{"formula": "α-Si3N4", "sg": "P31c", "case": "S substituting for N (site 2 of 4), 1 in 16", "xc": "PBE+D3", "remark": "doubtful: it includes the strain energy of another functional's geometry", "substitution energy E_sub [eV]": 5.91}
{"formula": "NbPS", "sg": "Immm", "case": "neutral P vacancy, 30-atom cell, from the pure elements", "xc": "DFT-r2SCAN", "remark": "doubtful: it includes the strain energy of another functional's geometry", "E_form [eV]": 1.47}